Simulation summary

Calculations on the interface of KTa<sub>0.25</sub>Nb<sub>0.75</sub>O<sub>3</sub> with Ba<sub>0.5</sub>Sr<sub>0.5</sub>Sn<sub>0.25</sub>Ti<sub>0.75</sub>O<sub>3</sub> (substrate: Ba<sub>0.5</sub>Sr<sub>0.5</sub>Sn<sub>0.25</sub>Ti<sub>0.75</sub>O<sub>3</sub>(001)) with a dielectric-dependent hybrid with spin–orbit coupling yield a valence-band offset (first layer minus the second layer) of -0.002 eV, a calculated band gap E<sub>g</sub> of the first layer of 3.036 eV and a calculated band gap E<sub>g</sub> of the second layer of 3.589 eV.
With a dielectric-dependent hybrid with spin–orbit coupling, we obtain for the interface of KTaO<sub>3</sub> with PbSnO<sub>3</sub> (substrate: PbSnO<sub>3</sub>(001)) a valence-band offset (first layer minus the second layer) of -0.513 eV, a calculated band gap E<sub>g</sub> of the first layer of 3.604 eV and a calculated band gap E<sub>g</sub> of the second layer of 3.003 eV.
With a dielectric-dependent hybrid with spin–orbit coupling, we obtain for the interface of CaSnO<sub>3</sub> with PbSnO<sub>3</sub> (substrate: KTaO<sub>3</sub>(001)) a valence-band offset (first layer minus the second layer) of -1.169 eV, a calculated band gap E<sub>g</sub> of the first layer of 4.827 eV and a calculated band gap E<sub>g</sub> of the second layer of 3.183 eV.
Calculations on the interface of β-(In0.25Ga0.75)2O3 with β-Al0.5In0.25Ga1.25O3 (substrate: β-(In0.25Ga0.75)2O3(010)) with a dielectric-dependent hybrid with spin–orbit coupling (remark: this method failed a lab check: barrier for holes) yield a valence-band offset (first layer minus the second layer) of -0.058 eV.
With a dielectric-dependent hybrid with spin–orbit coupling, we obtain for the interface of SrHf<sub>0.5</sub>Ti<sub>0.5</sub>O<sub>3</sub> with LaScO<sub>3</sub> (substrate: SrHf<sub>0.5</sub>Ti<sub>0.5</sub>O<sub>3</sub>(001)) a valence-band offset (first layer minus the second layer) of -0.192 eV, a calculated band gap E<sub>g</sub> of the first layer of 4.728 eV and a calculated band gap E<sub>g</sub> of the second layer of 6.197 eV.
Calculations on the interface of Hg<sub>0.3125</sub>Zn<sub>0.25</sub>Mg<sub>0.4375</sub>Se with Al<sub>0.8125</sub>Ga<sub>0.1875</sub>As<sub>0.25</sub>Sb<sub>0.75</sub> (substrate: InP(110)) with HSE06 with spin–orbit coupling yield a valence-band offset (first layer minus the second layer) of -1.498 eV, a calculated band gap E<sub>g</sub> of the first layer of 1.700 eV and a calculated band gap E<sub>g</sub> of the second layer of 1.046 eV.
Calculations on the interface of KNb<sub>0.75</sub>Sb<sub>0.25</sub>O<sub>3</sub> with BaSn<sub>0.5</sub>Ge<sub>0.5</sub>O<sub>3</sub> (substrate: GdScO<sub>3</sub>(001)) with a dielectric-dependent hybrid with spin–orbit coupling yield a valence-band offset (first layer minus the second layer) of 0.035 eV, a calculated band gap E<sub>g</sub> of the first layer of 3.253 eV and a calculated band gap E<sub>g</sub> of the second layer of 2.353 eV.
Calculations on the interface of KTa<sub>0.25</sub>Nb<sub>0.75</sub>O<sub>3</sub> with BiInO<sub>3</sub> (substrate: BiInO<sub>3</sub>(001)) with a dielectric-dependent hybrid with spin–orbit coupling yield a valence-band offset (first layer minus the second layer) of -0.337 eV, a calculated band gap E<sub>g</sub> of the first layer of 2.824 eV and a calculated band gap E<sub>g</sub> of the second layer of 3.432 eV.
Calculations on the interface of β-Al<sub>1.5</sub>In<sub>0.25</sub>Ga<sub>0.25</sub>O<sub>3</sub> with β-AlGaO<sub>3</sub> (substrate: β-Ga<sub>2</sub>O<sub>3</sub>(010)) with a dielectric-dependent hybrid with spin–orbit coupling (remark: this method failed a lab check: barrier for holes) yield a valence-band offset (first layer minus the second layer) of -0.197 eV.
With a dielectric-dependent hybrid with spin–orbit coupling, we obtain for the interface of AgTaO<sub>3</sub> with BiGaO<sub>3</sub> (substrate: SrTiO<sub>3</sub>(001)) a valence-band offset (first layer minus the second layer) of -0.209 eV, a calculated band gap E<sub>g</sub> of the first layer of 3.285 eV and a calculated band gap E<sub>g</sub> of the second layer of 3.188 eV.
Calculations on the interface of LaScO<sub>3</sub> with PbHfO<sub>3</sub> (substrate: PbHfO<sub>3</sub>(001)) with a dielectric-dependent hybrid with spin–orbit coupling yield a valence-band offset (first layer minus the second layer) of -0.811 eV, a calculated band gap E<sub>g</sub> of the first layer of 6.088 eV and a calculated band gap E<sub>g</sub> of the second layer of 3.484 eV.
With HSE06 with spin–orbit coupling, we obtain for the interface of InP with CdS (substrate: InP(110)) a valence-band offset (first layer minus the second layer) of 0.909 eV, a calculated band gap E<sub>g</sub> of the first layer of 1.384 eV and a calculated band gap E<sub>g</sub> of the second layer of 2.087 eV. As measured, the interface of InP with CdS has a valence band offset of 0.77 eV (InP's edge is the higher, (110) face, crystalline CdS on InP(110), photoemission).
Calculations on the interface of CaZrO<sub>3</sub> with SrZrO<sub>3</sub> (substrate: SrZrO<sub>3</sub>(001)) with a dielectric-dependent hybrid with spin–orbit coupling yield a valence-band offset (first layer minus the second layer) of 0.097 eV, a calculated band gap E<sub>g</sub> of the first layer of 5.981 eV and a calculated band gap E<sub>g</sub> of the second layer of 5.925 eV.
With a dielectric-dependent hybrid with spin–orbit coupling, we obtain for the interface of BaZr<sub>0.25</sub>Ti<sub>0.75</sub>O<sub>3</sub> with PbHfO<sub>3</sub> (substrate: NdScO<sub>3</sub>(001)) a valence-band offset (first layer minus the second layer) of -0.714 eV, a calculated band gap E<sub>g</sub> of the first layer of 3.432 eV and a calculated band gap E<sub>g</sub> of the second layer of 3.099 eV.
Calculations on the interface of AlAsP (50% P) with ZnS (substrate: GaP<sub>0.9375</sub>Sb<sub>0.0625</sub>(110)) with HSE06 with spin–orbit coupling yield a valence-band offset (first layer minus the second layer) of 1.005 eV, a calculated band gap E<sub>g</sub> of the first layer of 1.866 eV and a calculated band gap E<sub>g</sub> of the second layer of 3.140 eV.
Calculations on SrZrO3/La0.5Bi0.5In0.25Y0.75O3 on SrZrO3(001) with a dielectric-dependent hybrid with spin–orbit coupling yield a valence-band offset (first layer minus the second layer) of -1.055 eV, a calculated band gap E<sub>g</sub> of the first layer of 5.925 eV and a calculated band gap E<sub>g</sub> of the second layer of 4.102 eV.
Calculations on the interface of PbTiO<sub>3</sub> with K<sub>0.5</sub>Na<sub>0.5</sub>NbO<sub>3</sub> (substrate: Ba<sub>0.5</sub>Sr<sub>0.5</sub>TiO<sub>3</sub>(001)) with a dielectric-dependent hybrid with spin–orbit coupling yield a valence-band offset (first layer minus the second layer) of 1.041 eV, a calculated band gap E<sub>g</sub> of the first layer of 2.442 eV and a calculated band gap E<sub>g</sub> of the second layer of 3.026 eV.
With a dielectric-dependent hybrid with spin–orbit coupling, we obtain for the interface of KNbO<sub>3</sub> with CaZrO<sub>3</sub> (substrate: CaZrO<sub>3</sub>(001)) a valence-band offset (first layer minus the second layer) of 0.548 eV, a calculated band gap E<sub>g</sub> of the first layer of 2.868 eV and a calculated band gap E<sub>g</sub> of the second layer of 6.155 eV.
Calculations on the interface of SiGe (90.625% Ge) with AlAs (substrate: Ge(110)) with HSE06 with spin–orbit coupling yield a valence-band offset (first layer minus the second layer) of 1.215 eV, a calculated band gap E<sub>g</sub> of the first layer of 0.749 eV and a calculated band gap E<sub>g</sub> of the second layer of 1.967 eV.
With HSE06 with spin–orbit coupling, we obtain for GaSb/Cd0.625Mg0.375Se0.8125Te0.1875 on GaSb(110) a valence-band offset (first layer minus the second layer) of 1.545 eV, a calculated band gap E<sub>g</sub> of the first layer of 0.593 eV and a calculated band gap E<sub>g</sub> of the second layer of 1.860 eV.
With HSE06 with spin–orbit coupling, we obtain for the interface of AlGaN (6.25% Al) with AlGaN (87.5% Al) (substrate: GaN(0001)) (remark: this method failed a lab check: barrier for holes) a valence-band offset (first layer minus the second layer) of 0.410 eV.
With HSE06 with spin–orbit coupling, we obtain for the interface of In<sub>0.0625</sub>Al<sub>0.0625</sub>Ga<sub>0.875</sub>N with GaN (substrate: GaN(0001)) (remark: this method failed a lab check: barrier for holes) a valence-band offset (first layer minus the second layer) of 0.056 eV.
With a dielectric-dependent hybrid with spin–orbit coupling, we obtain for SrZr0.5Sn0.5O3/KTaO3 on KTaO3(001) a valence-band offset (first layer minus the second layer) of -0.416 eV, a calculated band gap E<sub>g</sub> of the first layer of 6.806 eV and a calculated band gap E<sub>g</sub> of the second layer of 3.775 eV.
With HSE06 with spin–orbit coupling, we obtain for the interface of MgZnO (6.25% Mg) with MgZnO (25% Mg) (substrate: Mg<sub>0.0625</sub>Zn<sub>0.9375</sub>O(0001)) (remark: this method failed a lab check: barrier for holes) a valence-band offset (first layer minus the second layer) of 0.169 eV.